r2SCAN predicts that Cl substituting for Si at the coincidence interface of Pnma NiSi(010) with Ta-terminated WC-type TaN(0001) (most stable site, one solute atom per 1.42 nm², matched at 5:19 surface cells, rotated by 7.4°, TaN strained by 3.5% and -3%) (remark: an idealized interface, with no sites tried inside the TaN) has a shortest Cl-Ta distance from the solute of 2.37 Å, a shortest Cl-Si distance from the solute of 2.69 Å, a shortest Cl-Ni distance from the solute of 2.87 Å, a shortest Cl-N distance from the solute of 3.08 Å, a Bader charge of the Cl solute of -0.78 e and a Voronoi volume of the Cl solute of 15.4 Å³.